Computed values

Q: What does RPBE//r2SCAN+rVV10 give for the etch step (*Si)2(*SiH)CF + HF(g) → (*Si)(*SiH)CHF + *SiF (HF breaking the C-Si back bond; C in place of the reacting Si atom) on hydrogen-passivated Si(100)-2×1 surface with one hydrogen atom on each dimer atom (1.18 nm² cell) (remark: not checked against measurements)?
A: The adsorption energy before reaction (negative if bound) is -0.05 eV and the reaction energy (from the separated reactants to the product) is -0.37 eV.

Q: What does r2SCAN+rVV10 give for polar orthorhombic HfO2 (space group 29) with a cation-site Si fraction of 6.25% ((001) film at 0% biaxial strain, one quasi-random Hf30Si2O64 cell, uniform polarization reversal with the polar and spacer layers swapping roles) (remark: this method missed its lab check; real films switch at far lower fields)?
A: The intrinsic coercive field from the path's steepest slope (forward) is 12.1 MV/cm and the intrinsic coercive field from the path's steepest slope (backward) is 11.9 MV/cm.

Q: What does harmonic transition-state theory on r2SCAN+rVV10//rev-vdW-DF2 give for CH2NCH* → CHNCH* + H* on the Si-terminated CoSi2(111) surface (remark: the same calculation in rev-vdW-DF2 missed its lab check on barriers)?
A: The log10 of the forward rate constant in s⁻¹ (200 °C) is 9.2, the log10 of the forward rate constant in s⁻¹ (300 °C) is 9.9, the log10 of the forward rate constant in s⁻¹ (400 °C) is 10.4 and the log10 of the backward rate constant in s⁻¹ (300 °C, per site at unit coverages) is 9.4.

Q: What does r2SCAN with a full core hole give for an O atom (neighbours Ga at 1.82 Å (which has 4 O), Zn at 2.04 Å (3 O), In at 2.10 Å (5 O); 2.38 Å from the defect) at an O vacancy (charge +2; the missing O was bonded to 2 In, 1 Ga and 1 Zn; nearest metals Zn at 1.8 Å, Ga at 2.5 Å, In at 2.6 Å, In at 2.7 Å and Zn at 3.5 Å) in In-Ga-Zn oxide (amorphous, 4:2:3 metal atomic ratio) (1 eV broadening, energy scale calibrated to ZnO's measured peak) (remark: such values missed their lab check; a learned potential made the glass; the structure isn't a minimum in HSE06)?
A: The onset of the O K-edge absorption (where the cross-section reaches 0.25 Mb) is 531.80 eV, the centroid of the O K-edge absorption (over 528 to 548 eV) is 538.32 eV, the peak energy of the O K-edge absorption (1st of 3 peaks) is 533.4 eV, the peak energy of the O K-edge absorption (2nd of 3 peaks) is 537.5 eV and the peak energy of the O K-edge absorption (3rd of 3 peaks) is 540.8 eV.

Task: estimate the RPBE//r2SCAN+rVV10 result for the reaction Mo(PhEt)2 → C16H19Mo* + H* (by C-H scission, on the surface's metal atoms; Mo(PhEt)2 = bis(ethylbenzene)molybdenum) on clean TiN(100) surface (1.16 nm² cell) (remark: not checked against measurements; a structure isn't fully relaxed).
Answer: reaction energy (from the separated reactants to the adsorbed products) 2.41 eV

Task: estimate the HSE06 result for Si substituting for Se in monoclinic arsenic triselenide (C2/m) (on the 4i site with 3 As neighbours at a mean 2.64 Å) (remark: this method missed its lab check).
Answer: transition level above valence band (0/-2) 0.50 eV and transition level below conduction band (0/-2) 0.52 eV

Task: estimate the transition-state theory on ωB97M-V//r2SCAN+rVV10 result for the reaction O-H* + Ru(dmpd)2 → O-Ru(dmpd)* + Hdmpd (Ru(dmpd)2 = bis(2,4-dimethylpentadienyl)ruthenium) at a full inhibitor layer of (dimethylamino)trimethylsilane (bound by SiMe3(NMe2) + H* → SiC3H9* + C2H7N; 2.8 per nm²), less one molecule per cell, on amorphous SiO2 with 4.1 OH per nm² (1.45 nm² cell, gas at 10 Pa) (remark: not checked against measurements; one patch of a glass that a learned potential made; the slab has a lower form; with estimated vibrations).
Answer: log10 of the net rate per site in s⁻¹, ignoring competing reactions (150 °C) -8.3, log10 of the net rate per site in s⁻¹, ignoring competing reactions (250 °C) -6.9 and log10 of the net rate per site in s⁻¹, ignoring competing reactions (350 °C) -6.0

Task: estimate the B3LYP-D4/C-PCM result for the solute SiF3-Si(SiH3)3 in liquid H2O (before any attack on the bond shown by the dash).
Answer: Si-Si distance (bond to the leaving group) 2.315 Å